Computed values

crystal; space group; case; theory; remark; result
cubic platinum; Fm3̄m; Arᵢ migration, stable site: Ar on an Pt site with the Pt kicked out, topmost saddle of the 3D hopping network, Ar next to 4 Pt; r2SCAN; run without spin, though r2SCAN would give the crystal moments; "partial charge on argon from Bader analysis -0.01 e; Bader atomic volume of argon 11.8 Å^3"
orthorhombic rhodium silicide; Pnma; Ar bound to the Rh vacancy, Ar coordinated by 3 Rh and 5 Si, host Si displaced from the lattice sites; r2SCAN; -; "partial charge on argon from Bader analysis -0.11 e; Bader atomic volume of argon 15.6 Å^3"
amorphous-phase Zr₂Al₂O₇; -; one Ar atom, at one cell's bottleneck, in a ring of 2 Al, 3 Zr and 5 O atoms, centred 1.29 Å from the nearest atom of the undisturbed glass, closest contact Ar to O 2.43 Å, at the transition state; r2SCAN+rVV10; "a learned potential made the glass; bonds of the glass change; a lower path may be missing"; "atoms-in-molecules (AIM) charge on argon -0.08 e; largest atomic displacement u_max (glass atoms only) 1.26 Å; glass strain energy 3.24 eV; strain energy not recovered on removing the gas 0.06 eV"
orthorhombic molybdenum mononitride; Pnma; interstitial Ar atom, lowest-energy site, Ar kicks out N and occupies its site, Ar coordinated by 6 Mo and 9 N, host N displaced off-lattice; r2SCAN; -; "partial charge on argon from Bader analysis -0.28 e; Bader atomic volume of argon 12.8 Å^3"